r²SCAN + SOC run on K2B2Se7 (C2/c) finished: valence-band spin splitting = 0.00 meV, valence-band spin-splitting coefficient α = 0.00 eV Å, conduction-electron spin splitting = 0.00 meV, spin-splitting coefficient α_CB = 0.00 eV Å
r²SCAN+U run on NaCrVF₆ (P-31c) finished: number of electrons in occupied 3d states per Cr atom = 3.9, normalized first moment of the occupied Cr 3d projected density of states about the VBM = -4.62 eV, number of electrons in occupied 3d states per V atom = 3.4, normalized first moment of the occupied V 3d projected density of states about the VBM = -0.70 eV, number of electrons in occupied 2p states per F atom = 5.6, normalized first moment of the occupied F 2p projected density of states about the VBM = -6.31 eV